{"compound": "baddeleyite-type hafnium oxide", "system": "Cu in an interstitial position adjacent to Al replacing Hf, defect charge +3, electron spin 1/2, point symmetry ~C1", "method": "HSE", "integrated spin density summed over all Al sites [electrons]": 0.00, "integrated spin density summed over all Cu sites [electrons]": 0.00, "integrated spin density summed over all Hf sites [electrons]": -0.03, "integrated spin density summed over all O sites [electrons]": 1.04}
{"compound": "single Re adatom on α-cristobalite SiO2(101) with 4.9 single silanols per nm²", "system": "unreacted adsorbed state", "method": "GGA-PBEsol", "remark": "the same calculation in r2SCAN+rVV10 missed its lab check; rests on an intact structure that is metastable against reacting with the surface", "energy required to remove the adatom from the surface to vacuum as a free atom [eV]": 0.35}